Calculated properties

GGA-PBEsol gives perovskite CaHfO3 ((111) film at +2% biaxial strain, space group P21/c, pseudocubic axes a ≤ b ≤ c, single domain at 0 K and fixed strain) (remark: not checked against measurements) a permittivity between fields of ±1 MV/cm (normal to the film) of 34.1, a polarization induced by 1 MV/cm (normal to the film) of 2.93 μC/cm² and an energy density stored at 1 MV/cm (normal to the film) of 1.46 J/cm³.

rev-vdW-DF2 predicts that the reaction CH3C(O)2CHC(CH2)O* → CH3C(O)2CHC(CH)O* + H* on Ru(10-11) (remark: this method missed its lab check) has an activation barrier from the adsorbed reactant of 0.85 eV.

RPBE//r²SCAN+rVV10 predicts that the reaction OH(surface) + HCl(g) → Cl(surface) + H2O(g) on rearranged OH-terminated amorphous SiO<sub>2</sub> with 1.4 OH/nm² replaced by Cl (simulation cell with a 1.45 nm² cross-section parallel to the surface) (remark: not checked against measurements; one patch of a glass that a learned potential made) has a mean reaction energy (from zero up to this coverage) of 0.12 eV and a mean reaction energy (from 0.7 per nm² up to this coverage) of 0.11 eV.

rev-vdW-DF2 gives an adlayer of atomic F on Si-terminated C49-TiSi2(021) (axes a < c < b) (1.36 nm² cell) (remark: the surface itself rearranges; may be far too high, as forms that rebuild the surface were set aside) a work function (13.3 per nm²) of 5.95 eV, a mean Bader charge per adsorbate (13.3 per nm²) of -0.84 e, a work function (18.4 per nm²) of 6.48 eV and a mean Bader charge per adsorbate (18.4 per nm²) of -0.84 e.

r²SCAN-D4//ωB97X-D3(BJ) gives the gas-phase dissociation BCl2(NSi2H6) → BCl2 + NSi2H6 (remark: not checked against measurements) a bond dissociation energy at 0 K of 5.41 eV.

HISS predicts that C on O's site with added H near the interface of amorphous SiO<sub>2</sub> on amorphous InGaZnO<sub>4</sub> (model 2) (distance from interface 1 into the amorphous SiO<sub>2</sub>: 1.7 Å) (remark: one site in one model; the passivant doesn't stay bonded at the defect; its depth differs with its charge; not checked against measurements) has a binding energy (positive if bound) relative to a free H atom (charge +2 before and after) of 3.51 eV.

transition-state theory on PBE0-D3(BJ) gives the gas-phase reaction InEt2(hmds) + HF → InEtF(hmds) + C2H6 (hmds: bis(trimethylsilyl)amido) (remark: not checked against measurements; the barrier from the reactants' complex may be much higher) a log10 of the rate per molecule in s⁻¹ under 100 Pa of the co-reactant (200 °C) of 1.0, a log10 of the rate per molecule in s⁻¹ under 100 Pa of the co-reactant (300 °C) of 1.3 and a log10 of the rate per molecule in s⁻¹ under 100 Pa of the co-reactant (400 °C) of 1.4.

r2SCAN meta-GGA gives an O atom (neighbours Ga at 1.84 Å (which has 4 O), Ga at 1.91 Å (3 O), Ga at 1.91 Å (5 O); 2.94 Å from the defect) at an O vacancy (charge +1; the missing O was bonded to 3 Ga; nearest metals Ga at 1.7 Å, Ga at 2.3 Å, Ga at 3.1 Å, Ga at 3.3 Å and Ga at 3.6 Å) in am-Ga<sub>2</sub>O<sub>3</sub> (remark: a learned potential made the glass; this form is never the stable one in HSE06) a net s spin on the atom (in its PAW sphere) of 0.007 electrons and a net p spin on the atom (in its PAW sphere) of 0.047 electrons.

r²SCAN+rVV10//rev-vdW-DF2 predicts that CH<sub>3</sub>CH<sub>2</sub>CH<sub>3</sub> adsorbed on the (111) facet of CoSi<sub>2</sub> with Si as the terminating layer (remark: the same calculation in rev-vdW-DF2 missed its lab check) has an adsorption energy (negative if bound) of -0.30 eV and a formation energy (against CH4(g) and H2(g)) of 1.21 eV.

transition-state theory on r²SCAN+rVV10 gives the reaction MoCl5 → MoCl5* (between the inhibitors) at a full inhibitor layer of acetic acid (bound by AcOH → C2H3O2* + ½ H2; 6.8 per nm²), less one molecule per cell, on Co (0001), bare (A = 1.47 nm², P = 10 Pa) (remark: not checked against measurements; from a constrained structure, not a true saddle; other bonds change too; the inhibitors move aside, over an unknown barrier; the top may be a constrained point on the way into the layer; with estimated vibrations) a log10 of the reverse rate constant in s⁻¹ (400 °C) of 2.9.

r²SCAN + T-matrix and Boltzmann transport gives a Sn-for-Zr substitution in monoclinic zirconium dioxide [P2<sub>1</sub>/c] (isotropic average, with 1e20 neutral defects per cm³) (remark: this method missed its lab check; the host's anharmonic force constants fit less well than usual) a lattice thermal conductivity at 300 K (free paths limited by boundaries to 20 nm) of 4.94 W/(m K), a lattice thermal conductivity at 300 K (free paths limited by boundaries to 100 nm) of 7.07 W/(m K) and a lattice thermal conductivity at 300 K (free paths limited by boundaries to 1000 nm) of 9.12 W/(m K).

r2SCAN meta-GGA predicts that a Zn atom (bonded to 4 O; 2.66 Å from the defect) at interstitial H (charge -1; as a hydroxyl; nearest metals Zn at 2.7 Å, In at 2.7 Å, In at 2.8 Å, Zn at 2.8 Å and In at 3.0 Å) in amorphous indium zinc oxide with an atomic In:Zn ratio of 1:1 (remark: not checked against measurements; a learned potential made the glass; it may ionize in a larger cell; metals trap two of the electrons, and in HSE06 such forms are almost never as stable as charge +1; includes a lasting rearrangement of the glass; without the cell's charged background, about 0.2 eV higher per unit of positive charge; with the core hole its sign may differ) has an initial-state Zn 1s binding-energy shift (relative to its element's mean in the defect-free film) of 0.01 eV and an initial-state Zn 1s binding-energy shift (relative to the same atom without the defect) of -0.01 eV.

PBEsol (partly with r²SCAN force constants) + T-matrix and Boltzmann transport gives an Ag-for-Si substitution in 4H-silicon carbide (4H phase, Si h-site, charge q = 0, 3 unpaired spins, isotropic average) (remark: the same calculation in r2SCAN missed its lab check; leaves out scattering by the defect's spin or reorientation; rough, as it's largely extrapolated to long waves; from a small supercell, whose images affect the defect strongly) a lattice thermal conductivity at 300 K (1e21 defects/cm³) of 49.5 W/(m K).

r²SCAN + harmonic transition-state theory gives a Si dangling bond (backed by two O and one Ge) near the interface of SiO2 on Ge(001) (1.1 Å into the amorphous SiO2 from interface 2, total charge 0, reaction: Si-H → bare Si + H in a nearby bond) (remark: one path at one site in one model; a route with other bond changes is lower; only H's modes are counted, with one too many at the saddle; no tunnelling; the same calculation in HSE06 missed its lab check) a kinetic isotope effect on the forward rate, hydrogen over deuterium (at 125 °C) of 2.0, a kinetic isotope effect on the forward rate, hydrogen over deuterium (at 400 °C) of 1.4, a kinetic isotope effect on the reverse rate, hydrogen over deuterium (at 125 °C) of 1.3 and a kinetic isotope effect on the reverse rate, hydrogen over deuterium (at 400 °C) of 1.1.

r2SCAN meta-GGA gives an O atom (bonded to 3 In; 3.95 Å from the defect) at an O vacancy holding two H (charge +2; as one H on metal and a hydroxyl; the missing O was bonded to 1 Ga and 2 Zn; nearest metals Ga at 1.8 Å, Zn at 2.5 Å, Zn at 2.8 Å, In at 3.1 Å and Ga at 3.7 Å) in a-InGaZnO<sub>4</sub> at a low density of 4.75 g/cm³ (remark: not checked against measurements; a learned potential made the glass; without the cell's charged background, about 0.2 eV higher per unit of positive charge; with the core hole its sign may differ) an initial-state O 1s binding-energy shift (relative to its element's mean in the defect-free film) of 0.27 eV and an initial-state O 1s binding-energy shift (relative to the same atom without the defect) of 0.18 eV.

ωB97M(2)//PBE0-D3(BJ) predicts that the gas-phase reaction Ta(OH)4 → Ta(OH)3 + OH (remark: not checked against measurements) has a bond dissociation enthalpy at 298 K of 427.8 kJ/mol.

LAK on r²SCAN geometries predicts that a Ga atom (neighbours O at 1.91, 1.92, 2.02, 2.09 and 2.25 Å; H at 1.66 Å; nearest metal Ga at 3.02 Å; 1.66 Å from the defect) at interstitial H (charge -1; as H on metal; nearest metals Ga at 1.7 Å, In at 2.3 Å, Ga at 2.5 Å, In at 2.8 Å and In at 3.1 Å) in amorphous indium gallium oxide with an atomic In:Ga ratio of 1:5 (remark: such values missed their lab check; a learned potential made the glass; usually not the lowest form at this charge) has a quadrupole coupling C_Q of ⁷¹Ga of 30.4 MHz and a field-gradient asymmetry η of 0.60.

TASK on r²SCAN geometries gives the I2 stacking fault on (0001) in cadmium sulphide [P6<sub>3</sub>mc] (periodic images 47 Å apart) (remark: not checked against measurements) a calculated band gap without the fault of 2.770 eV.

r²SCAN+rVV10 on rescaled PBEsol geometries gives the step along [010] on the (100) surface of molybdenum [Im-3m] (unreconstructed, monatomic step, from vicinal (701), terrace width 10.9 Å) (remark: rough, as it depends on the slab's thickness; such dipoles came out smaller than the few measured ones) a step dipole moment per period (positive if it lowers the work function) of 0.005 D.

HSE06 on r²SCAN+rVV10 geometries gives ZrO<sub>2</sub> (polar orthorhombic Pca2₁) doped with Mg on 9.38% of the cation sublattice and charge-balanced by vacancies on 4.69% of O sites (zero stress, single Zr<sub>29</sub>Mg<sub>3</sub>O<sub>61</sub> SQS, homogeneous polarization switching via Pbcm, O ions crossing the cation planes) (remark: a more distorted form of the stress-free polar phase is lower) a calculated band gap (at the transition state) of 4.66 eV.

ωB97M-V/SMD//B3LYP-D4 with no outer waters gives the formation of [Ru(C<sub>2</sub>H<sub>4</sub>NO<sub>2</sub>)<sub>2</sub>(H<sub>2</sub>O)<sub>2</sub>]⁺ from [Ru(C<sub>2</sub>H<sub>4</sub>NO<sub>2</sub>)(H<sub>2</sub>O)<sub>4</sub>]²⁺ and C<sub>2</sub>H<sub>4</sub>NO<sub>2</sub>⁻ with release of 2 H<sub>2</sub>O in aqueous solution (ligand, in any protonation state: glycinate) (remark: this method missed its lab check; the method's mean absolute error on like measurements is 8.1 log units) a log10 of the binding constant at 25 °C of 22.7 and a standard Gibbs energy of reaction at 25 °C of -129.5 kJ/mol.

scalar-relativistic r²SCAN gives an isolated N⁰–Lu⁰ atom pair (spin-polarized (unrestricted), lowest state found) a net number of unpaired spins (1.4 Å apart) of 2.

HSE06-D3(BJ)//r²SCAN+rVV10 predicts that the etch step (*Ge)3GeF + HF(g) + H2O(g) → (*Ge)2GeF2 + *GeH + H2O(g) (HF breaking the Ge-Ge back bond, with H2O as the proton's relay) on Ge(111) surface with each topmost Ge atom bonded to one H atom (computational cell spanning 1.25 nm² in the surface plane) (remark: its k-points omit Γ, so the gap may be too wide) has a lowest unoccupied level of the slab (after the step, with any gaseous product gone, relative to vacuum) of -3.50 eV.

HSE06 on r²SCAN geometries gives an In atom (bonded to 6 O; 3.74 Å from the defect) at an O vacancy (charge +2; the missing O was bonded to 1 In, 1 Ga and 2 Zn; nearest metals Zn at 1.7 Å, In at 2.3 Å, Ga at 2.5 Å, Zn at 3.1 Å and Zn at 3.3 Å) in amorphous InGaZnO_x (In/Ga/Zn molar ratio 1/1/2) (remark: such values missed their lab check, which had only other elements; a learned potential made the glass; includes a lasting rearrangement of the glass) a quadrupole coupling C_Q of ¹¹⁵In of 78 MHz.